Computed values

| Formula | Symmetry | Functional | Cell volume per atom [Å3/atom] |
|---|---|---|---|
| Be3Hg2ZnSe6 | P3m1 | LC-ωPBE | 21.0 |
| Cu<sub>2</sub>NaPSSe<sub>3</sub> | Cm | HSE06 hybrid DFT | 21.8 |
| ordered In<sub>0.5</sub>Sc<sub>0.5</sub>N | I-42d | revTPSS | 15.2 |
| CuSe<sub>7</sub>SnY<sub>3</sub> | P6<sub>3</sub> | HSE06 hybrid DFT | 24.3 |
| Al2B2AsBi3 | C2 | HSE06 hybrid DFT | 23.4 |
| Se<sub>2</sub>Sr<sub>3</sub>Te | P-3m1 | r2SCAN meta-GGA | 33.1 |
| Al<sub>2</sub>CaGe<sub>2</sub>O<sub>8</sub> | P-3 | DFT (PBEsol) | 13.7 |
| Au<sub>2</sub>SrTe<sub>2</sub> | I4/mmm | DFT (PBEsol) | 25.9 |